Task: estimate the r²SCAN+rVV10 result for the reaction Al-O + H2O → Al-OH + H-O of one molecule with one Al-O bond in amorphous MgAl₂O₄ network (at one 1.82 Å bond picked as typical, with the attacked Al bonded to 5 O, and the leaving O to 2 Al and 1 Mg at angles of 98° and 116° to the bond, before the molecule comes) (remark: a learned potential made the glass).
Answer: partial charge of the attacked aluminum from Bader analysis 2.49 e and Bader charge of the leaving oxygen -1.66 e

Q: What does r2SCAN give for O trapped at a vacancy in Ir [Fm-3m] (O next to 3 Ir) (remark: rough, from a coarse k-mesh)?
A: The relaxation volume ΔV_rel is 0.5 Å³.

Task: estimate the PBEsol + Boltzmann transport with electron-phonon scattering result for fcc Ca [Fm-3m].
Answer: ρph(295 K) 9.94 μΩ cm and phonon-limited electron mean free path at 295 K, calculated as ρλ divided by the phonon-limited resistivity 12.6 nm

Task: estimate the r²SCAN+rVV10 result for RP Sr₂ZrO₄ (film orientation: (001), biaxial strain: -2%, space group: Pbca, axes: ideal Ruddlesden-Popper cell, a ≤ b) (remark: this method missed its lab check; r2SCAN+rVV10 missed a lab check of how strain shifts anatase's soft mode).
Answer: soft TO mode frequency for E ∥ a 85 1/cm, soft TO mode frequency for E ∥ b 85 1/cm, wavenumber of the soft transverse optical phonon polarised along c 190 1/cm, relative weight of the soft mode in the phonon part of the permittivity (E ∥ a) 0.16, relative contribution of the soft mode to the lattice dielectric constant along b 0.16 and proportion of the ionic dielectric response along c arising from the soft phonon 0.20

Task: estimate the HSE06 result for Re_Zr point defect in suspended monolayer 1T-ZrS₂ (remark: such sites, shapes and spins missed their lab check).
Answer: Bader charge of the Re atom in charge state -2 0.95 e

Q: What does harmonic transition-state theory on optB88-vdW//rev-vdW-DF2 give for the loss of one H atom from adsorbed PH₂ to the Co(0001) surface, leaving PH* and H* (remark: the same calculation in rev-vdW-DF2 missed its lab check on barriers; the saddle is mainly another motion than the bond's breaking)?
A: The log10 k_fwd (s⁻¹) at 200 °C is 11.1, the log10 k_fwd (s⁻¹) at 300 °C is 11.4, the log10 k_fwd (s⁻¹) at 400 °C is 11.6 and the lg(k_rev/s⁻¹) at 300 °C, site-normalised, unit coverages is 7.6.

Task: estimate the CCSD(T)//ωB97X-D3(BJ) result for the gas-phase dissociation TiF2(NMe2) → TiF(NMe2) + F (remark: not checked against measurements).
Answer: dissociation energy at 0 K 6.70 eV

Task: estimate the ωB97M-V/SMD//B3LYP-D4 result for the aqueous cleavage of the Si-Si bond of Si(SiH3)3-SiH3 (a cluster model of silicon) by water (3 further explicit waters, in pure water, direct path with no adduct) (remark: this method missed its lab check).
Answer: gas-phase electronic contribution to the activation free energy at 25 °C 194.3 kJ/mol, continuum solvation term of the activation Gibbs energy ΔG‡ at 25 °C -78.2 kJ/mol, ZPE contribution to ΔG‡ at 25 °C -3.3 kJ/mol, thermal contribution to the activation enthalpy (excluding zero-point energy) at 25 °C 1.3 kJ/mol and -TΔS term in the Gibbs free energy barrier at 25 °C 41.3 kJ/mol

Q: What does B2GP-PLYP-D3(BJ)//ωB97X-D3(BJ) give for the gas-phase dissociative ionization e⁻ + TiCpH2 → TiH2 + Cp⁺ + 2 e⁻ (remark: not checked against measurements)?
A: The thermochemical threshold Eth(0 K) is 12.41 eV.

Task: estimate the LAK on r²SCAN geometries result for a Zn atom (neighbours O at 1.90, 1.99 and 1.99 Å; nearest metal Zn at 2.65 Å; 1.78 Å from the defect) at an O vacancy (charge +1; the missing O was bonded to 1 Ga and 3 Zn; nearest metals Zn at 1.8 Å, Zn at 1.9 Å, Zn at 2.6 Å, Ga at 3.0 Å and In at 3.4 Å) in amorphous form of InGaZnO₄ (remark: a learned potential made the glass; this form is never the stable one in HSE06).
Answer: s contribution to the local spin moment in the PAW sphere 0.051 electrons, np↑ − np↓ within the atomic PAW sphere 0.051 electrons and d component of the site-projected spin magnetisation (PAW sphere) 0.008 electrons

Q: What does B2GP-PLYP-D3(BJ)//ωB97X-D3(BJ) give for the electron-induced heterolytic cleavage SiHF₂Cl → SiHF₂⁺ + Cl⁻ in the gas phase (remark: not checked against measurements)?
A: The thermochemical threshold Eth(0 K) is 9.78 eV.

Q: What does r²SCAN + T-matrix and Boltzmann transport give for Ga at the C position (Ga_C) in 3C-SiC [F4̄3m, #216] (defect charge -1, concentration 1e20 cm⁻³, carrier-phonon scattering not included) (remark: this method missed its lab check on dopants that give free carriers; the defect's scattering is probably a little low; may not be converged in the phonon mesh)?
A: The κL reduction at room temperature is 58 % and the thermal resistivity increment ΔW (300 K) is 2.7 m K/kW.